DFT results

OH-terminated α-quartz SiO₂(0001) (9.7 geminal silanols/nm²), etch step (*O)2Si(OH)2 + HF(g) + HF(g) → (*O)SiF(OH)2 + *OH + HF(g) (HF breaking the Si-O back bond, with a second HF as the proton's relay), periodic surface cell, 1.44 nm² in area by ωB97M-V//r2SCAN+rVV10 (remark: not checked against measurements; a better way to the gas may need less) -> desorption energy of the volatile product 0.43 eV
H-terminated Si(100)-(2×1) with one H per dimer atom, reaction Si-H* + Ir(acac)3 → Si-Ir(acac)2* + Hacac (ligand exchange on a hydrogen-ended surface), slab model with a 1.18 nm² lateral cell by HSE06-D3(BJ)//r2SCAN+rVV10 with a ωB97M-V cluster correction (remark: not checked against measurements) -> desorption energy of the gas-phase product 1.01 eV